First-principles data

## Ba2CdP2 (Cmc21), (100) surface, 8.9 Å film
BLYP results
remark: doubtful: it includes the strain energy of another functional's geometry
surface energy per unit area: 0.69 J/m²

## CoO4V (No. 12), (001) face, slab thickness = 5.9 Å
r²SCAN+rVV10 results
largest atomic spin magnetic moment: 2.467 μ_B

## Al2AsSb (No. 26), (010) face, slab thickness = 21.7 Å
optB88-vdW results
electron affinity: 4.04 eV

## IrNi3CuAl5 (P4mm), (110) surface, 4.1 Å film
HISS results
calculated band gap Eg: 0.00 eV

## LaNiRhSbSn (No. 129), (100) face, slab thickness = 4.4 Å
HSE results
remark: doubtful: it includes the strain energy of another functional's geometry
surface energy per unit area: 1.02 J/m²

## MgSSe2Zn2 (No. 44), (010) face, slab thickness = 10.0 Å
PBEsol+D3(BJ) results
electron affinity: 3.88 eV

## AgAl5Co2NiRh (No. 38)
vdW-DF3-opt1 results
remark: doubtful: it includes the strain energy of another functional's geometry
alloy formation enthalpy from the Amm2 parent compounds Co2RhNi2Al5 and Co2RhAg2Al5: 14.56 meV/atom

## Ta3NbW5 (Imm2)
r²SCAN results
density of states N(E) averaged over approximately EF ± 0.4 eV: 0.652 states/eV per atom
alloy formation enthalpy from the I4/mmm parent compounds Nb4W5 and Ta4W5: 0.595 meV/atom